| Crystal | Case | Functional | Remark | Result |
|---|---|---|---|---|
| SiH3OH(ads) → SiH2OH(ads) + H(ads) on the Ru(10-15) surface | - | harmonic transition-state theory on r2SCAN+rVV10//rev-vdW-DF2 | the same calculation in rev-vdW-DF2 missed its lab check on barriers; a bond is so stretched that an adsorbate may be little more than its pieces; it probably has a faster way to split; no saddle, as the path falls straight to the products; a reactant or product has no intact minimum | log10 of the reverse rate coefficient in s⁻¹ per surface site at 300 °C, for unit coverages of the reacting species 10.7 |
| wurtzite ZnO alloyed with Li and Ga at 4.17% and 4.17% of the cation sites, respectively | zero pressure, one Zn44Li2Ga2O48 SQS | r2SCAN+rVV10 | not checked against measurements | thickness coupling coefficient kt² 8.9 % |